Simulation summary

transition-state theory on HSE06-D3(BJ)//r2SCAN+rVV10 (no better than guessing on published processes) run on bare Si(100), with buckled dimers (p(2×2)) versus amorphous Si3N4 with 4.3 NH2 and 4.3 NH per nm², initial uptake of GeCl4 with no inhibitor, precursor at 10 Pa (remark: r2SCAN+rVV10 missed its lab check on sticking probabilities; first steps on ideal surfaces, not a film's selectivity; one patch of a glass that a learned potential made; the slab has a lower form; this approach missed its lab check on selectivity; uptake on bare Si may be too low) finished: base-10 logarithm of the relative uptake rate on bare silicon versus Si3N4 at 400 °C = 1.1, base-10 logarithm of the relative uptake rate on bare silicon versus Si3N4 at 500 °C = 1.2, base-10 logarithm of the relative uptake rate on bare silicon versus Si3N4 at 600 °C = 1.3